Task: estimate the r2SCAN result for In₄Zn₃AgLa₂ (P-4m2).
Answer: mean La Bader volume 25.1 Å^3, mean Ag Bader volume 23.1 Å^3, mean Zn Bader volume 19.6 Å^3 and mean In Bader volume 25.1 Å^3

Task: estimate the r2SCAN+U result for CdCr₂P₄O₁₄ (P-1).
Answer: mean Cd Bader volume 16.3 Å^3, mean Cr Bader volume 7.6 Å^3, mean P Bader volume 2.7 Å^3 and mean O Bader volume 14.3 Å^3

Q: What does r2SCAN give for Au₃CuLa₂Ge₄ (P-4m2)?
A: The mean La Bader volume is 22.2 Å^3, the mean Cu Bader volume is 15.5 Å^3, the mean Au Bader volume is 23.8 Å^3 and the mean Ge Bader volume is 18.3 Å^3.

Task: estimate the r2SCAN result for CoLa₂Si₂ (C2/m).
Answer: mean La Bader volume 23.2 Å^3, mean Co Bader volume 18.5 Å^3 and mean Si Bader volume 24.4 Å^3

Task: estimate the r2SCAN result for Sc2RuAl3 (R-3m).
Answer: mean Sc Bader volume 11.9 Å^3, mean Ru Bader volume 32.9 Å^3 and mean Al Bader volume 15.3 Å^3

Task: estimate the r2SCAN+rVV10 result for C₁₂H₈CdN₈ (C2/c).
Answer: mean Cd Bader volume 15.7 Å^3, mean C Bader volume 9.7 Å^3, mean N Bader volume 14.1 Å^3 and mean H Bader volume 6.0 Å^3

Q: What does r2SCAN give for IrCoMo₂ (Pmm2)?
A: The mean Mo Bader volume is 13.4 Å^3, the mean Co Bader volume is 12.1 Å^3 and the mean Ir Bader volume is 17.3 Å^3.

Q: What does r2SCAN give for Ca2NiGe3 (Fmmm)?
A: The mean Ca Bader volume is 14.3 Å^3, the mean Ni Bader volume is 19.9 Å^3 and the mean Ge Bader volume is 26.1 Å^3.